Calculated properties

| formula | space group | case | functional | result |
|---|---|---|---|---|
| Cd2Au2ScY | P4/mmm, no. 123 | +3% biaxial strain in the (110) plane | M06-SX | density of states within about 0.2 eV of the Fermi level 0.278 states/eV per atom |
| CoCuO2 delafossite | - | - | DFT (PBEsol) | calculated band gap 0.42 eV |